Calculated properties

Within r2SCAN, the (01-11) surface of BaSn2 [P-3m1] (ending in Sn over Ba) is found to have a surface energy σ of 0.48 J/m2.